formula & space group & method & result \\
\hline
BaRhPt2In4 & R-3m, No. 166 & r²SCAN & maximum ρλ over the transport axes 50.6 ×10⁻¹⁶ Ω m² \\
Y3Au4Zn7 & C2/m & r²SCAN & maximum ρλ over the transport axes 27.0 ×10⁻¹⁶ Ω m² \\
CaIrZnAl & Cmc21 & r²SCAN & maximum ρλ over the transport axes 54.3 ×10⁻¹⁶ Ω m² \\
orthorhombic MnAl6 & - & r²SCAN & maximum ρλ over the transport axes 28.3 ×10⁻¹⁶ Ω m² \\
NbW6Mo & Cmmm, No. 65 & r²SCAN & maximum ρλ over the transport axes 9.89 ×10⁻¹⁶ Ω m² \\
Zr13Pt2 & P-1 & r²SCAN & maximum ρλ over the transport axes 25.7 ×10⁻¹⁶ Ω m² \\
TiNbSi & Pnma, No. 62 & r²SCAN & maximum ρλ over the transport axes 25.4 ×10⁻¹⁶ Ω m² \\
YPd6Au5 & Cmmm & r²SCAN & maximum ρλ over the transport axes 19.9 ×10⁻¹⁶ Ω m² \\
BaPdSnBi & Cmcm, No. 63 & r2SCAN+rVV10 & maximum ρλ over the transport axes 40.6 ×10⁻¹⁶ Ω m² \\
Sr2CuAu3Zn4 & P-4m2, No. 115 & r²SCAN & maximum ρλ over the transport axes 23.1 ×10⁻¹⁶ Ω m² \\
NiIr8 & I4/mmm & r²SCAN & maximum ρλ over the transport axes 6.66 ×10⁻¹⁶ Ω m² \\
BaSr2In & Immm & r²SCAN & maximum ρλ over the transport axes 32.1 ×10⁻¹⁶ Ω m²; spin polarisation of the current -10 % \\
Mg4Pd2Ag & R-3m, No. 166 & r²SCAN & maximum ρλ over the transport axes 12.0 ×10⁻¹⁶ Ω m² \\
MnFe2Ge3 & Cmmm & r²SCAN & maximum ρλ over the transport axes 23.0 ×10⁻¹⁶ Ω m² \\
SrAu2Ga2Sn & P-3m1, No. 164 & r²SCAN & maximum ρλ over the transport axes 34.8 ×10⁻¹⁶ Ω m² \\
ZrFe3 & R-3m, No. 166 & r²SCAN & maximum ρλ over the transport axes 24.1 ×10⁻¹⁶ Ω m²; spin polarisation of the current 12 % \\